Calculated properties

MgO (magnesia), Ga_{Mg}-H_{i} pair, charge -1, spin 1/2, about C3v symmetry, nucleus: Mg with 1 H at 1.84 Å and 6 O at 2.11 to 2.25 Å, 2.88 Å from the atom with the most spin, mean of 3 alike
functional: DD-PBE0 on HSE06 geometries
remark: this charge is never the stable one; the isotropic part lacks core polarization
A_iso(²⁵Mg): -1.72 MHz
axial component b of the ²⁵Mg hyperfine tensor (A∥ = A_iso + 2b): -0.38 MHz